Computed values

When Mn-doped In₂O₃ (Ia-3, 9.5×10²⁰ cm⁻³, 3.12% of In sites substituted) (periodic neutral impurity centers of point group 2, first coordination shell of 6 O, pristine r2SCAN lattice vectors, non-SOC calculation) is calculated with TASK on r2SCAN geometries (remark: not checked against measurements; another form is close in energy, and other methods may prefer it), the theoretical Ē_IB,maj − E_VBM of the lowest in-gap impurity band is 0.09 eV, the theoretical bottom of the lowest majority-spin impurity band in the gap, above the valence band edge is 0.05 eV, the theoretical lowest majority-spin in-gap IB top above the VBM is 0.15 eV, the occupancy of the lowest majority-spin impurity band in the band gap is 100 %, the share on Mn of the lowest majority-spin impurity band in the gap is 23 % and the Mn-neighbor fraction of the lowest majority-spin IB in the gap is 33 %.